r2SCAN run on (011̄4)-oriented AlMg₂Sm₃ surface (space group P3̄m1) finished: surface energy = 1.10 J m⁻²
r2SCAN run on (301)-oriented NbNi₁₂Sb₃ surface (space group Pmm2), no spin finished: surface energy = 1.61 J m⁻²
r²SCAN+rVV10 run on (112)-oriented Cu₇S₄ surface (space group Pnma) finished: surface energy = 0.62 J m⁻²
r²SCAN+rVV10 run on Cd3Zn2TeSe4 (space group P1), (322) surface finished: surface energy = 0.47 J m⁻²
r2SCAN run on (111̄)-oriented O₉Ta₂Te₂ surface (space group P2₁/c) finished: surface energy = 0.80 J m⁻²
r2SCAN run on (100)-oriented COTi₃ surface (space group C2/c) finished: surface energy = 1.99 J m⁻²
r2SCAN run on half-Heusler LiMgP (space group F-43m), (331) surface finished: surface energy = 0.82 J m⁻²
r2SCAN run on (213̄1)-oriented Al₃IrZr₂ surface (space group R3̄m) finished: surface energy = 2.07 J m⁻²